First-principles data

## ZrHf3O8 (space group Pmm2, no. 25), N incorporated on the O sublattice (NO) (site 2 of 6), N doping level: 3.12%
vdW-DF results
total magnetic moment per cell: 1 μB
maximum atom-resolved spin moment: 0.608 μB

## Si3Ge5 (space group P3m1), P substituting for Ge (site 3 of 5), 20% P
r²SCAN+rVV10 results
remark: doubtful
total magnetic moment per cell: 0.224 μB
maximum atom-resolved spin moment: 0.043 μB

## Suzuki-type Li6MgCl8 (space group Fm-3m), neutral Cl vacancy (6-fold site), 30-atom cell
PBEsol results
total magnetic moment per cell: 1 μB
maximum atom-resolved spin moment: 0.015 μB

## NbW2VS8 (space group Pmm2, no. 25), As incorporated on the S sublattice (As_S) (next to 2 Nb and 1 W), As doping level: 6.25%
PBE+D3(BJ) results
remark: doubtful
total magnetic moment per cell: 0.001 μB
maximum atom-resolved spin moment: 0.000 μB